- Na5PS4Br2 (Amm2, orthorhombic), V_{S}: the study of a defect in DD-RSH-CAM (in r²SCAN+rVV10's lattice) deepest defect level from the nearest band edge (DD-RSH-CAM) 1.84 eV, anion-vacancy donor transition level below E_C calculated with DD-RSH-CAM 3.75 eV